Simulation summary

- SrSbAs (space group Cmm2): r2SCAN+rVV10 V_zz(Sr) 0.38 ×10²¹ V/m², Sr quadrupolar asymmetry parameter η_Q 0.41, magnitude of the Sr quadrupole coupling constant 2.77 MHz, highest nuclear quadrupole resonance frequency of strontium 0.455 MHz, V_zz(As) 25.0 ×10²¹ V/m², As quadrupolar asymmetry parameter η_Q 0.60